Q: What does r2SCAN meta-GGA give for orthorhombic ZnCo₂Sc₂ (Immm)?
A: The nearest neighbours (Co–Co) is 2.25 Å, the nearest neighbours (Co–Zn) is 2.49 Å and the nearest neighbours (Sc–Co) is 2.62 Å.

Q: What does r2SCAN meta-GGA give for orthorhombic KTa₃O₁₂Te₂ (Pbcm)?
A: The nearest neighbours (Ta–O) is 1.85 Å, the nearest neighbours (Te–O) is 1.88 Å and the nearest neighbours (K–O) is 2.90 Å.

Q: What does r2SCAN meta-GGA give for rhombohedral Sc₈C₃O₃N (R3̄m)?
A: The nearest neighbours (Sc–N) is 2.23 Å, the nearest neighbours (Sc–C) is 2.25 Å and the nearest neighbours (Sc–O) is 2.31 Å.

Q: What does r2SCAN meta-GGA give for tetragonal Ir₂MoTa (I4/mmm)?
A: The nearest neighbours (Mo–Ir) is 2.78 Å and the nearest neighbours (Ta–Ir) is 2.78 Å.

Task: estimate the r2SCAN meta-GGA result for orthorhombic Zn₄Pt₄Sr₃ (Immm).
Answer: nearest neighbours (Pt–Zn) 2.50 Å, nearest neighbours (Sr–Zn) 3.28 Å and nearest neighbours (Sr–Pt) 3.29 Å

Task: estimate the r2SCAN+U result for triclinic Mo₂ZnO₄ (P1).
Answer: nearest neighbours (Zn–O) 1.86 Å and nearest neighbours (Mo–O) 2.10 Å

Q: What does r2SCAN+rVV10 give for tetragonal AgFr₅O₂Te (P4/mmm)?
A: The nearest neighbours (Ag–O) is 2.01 Å, the nearest neighbours (Fr–O) is 2.96 Å and the nearest neighbours (Fr–Te) is 4.03 Å.

Q: What does r2SCAN meta-GGA give for orthorhombic Al₂Co₃B₂ (Cmmm)?
A: The nearest neighbours (B–B) is 1.76 Å, the nearest neighbours (Co–B) is 2.12 Å, the nearest neighbours (Al–B) is 2.29 Å and the nearest neighbours (Co–Al) is 2.44 Å.

Q: What does r2SCAN+rVV10 give for orthorhombic Al₂La₅Se₂ (Cmce)?
A: The nearest neighbours (Al–Al) is 2.66 Å and the nearest neighbours (La–Se) is 3.07 Å.

Q: What does r2SCAN meta-GGA give for orthorhombic FeTiGe₂ (Pbam)?
A: The nearest neighbours (Fe–Ge) is 2.37 Å and the nearest neighbours (Ti–Ge) is 2.62 Å.

Task: estimate the r2SCAN meta-GGA result for monoclinic SnP₄O₁₂ (C2/c).
Answer: nearest neighbours (P–O) 1.44 Å and nearest neighbours (Sn–O) 2.02 Å

Task: estimate the r2SCAN+rVV10 result for orthorhombic BeRb₂SiSe₄ (Fddd).
Answer: nearest neighbours (Be–Se) 2.26 Å, nearest neighbours (Si–Se) 2.27 Å and nearest neighbours (Rb–Se) 3.58 Å

Q: What does r2SCAN meta-GGA give for tetragonal Mn₄ZnMgS₈ (I4̄m2)?
A: The nearest neighbours (Mn–S) is 2.34 Å, the nearest neighbours (Zn–S) is 2.35 Å and the nearest neighbours (Mg–S) is 2.41 Å.

Q: What does r2SCAN meta-GGA give for tetragonal Ga₅Sr₂Ge₃ (P4̄m2)?
A: The nearest neighbours (Ga–Ge) is 2.54 Å, the nearest neighbours (Ge–Ge) is 2.63 Å, the nearest neighbours (Ga–Ga) is 2.65 Å and the nearest neighbours (Sr–Ga) is 3.39 Å.

Q: What does r2SCAN+rVV10 give for trigonal Pu₃TeBr₇ (P3m1)?
A: The nearest neighbours (Pu–Br) is 2.88 Å and the nearest neighbours (Pu–Te) is 3.04 Å.

Task: estimate the r2SCAN+rVV10 result for monoclinic NpS₃ (neptunium trisulfide) (P2₁/m).
Answer: nearest neighbours (S–S) 2.06 Å and nearest neighbours (Np–S) 2.76 Å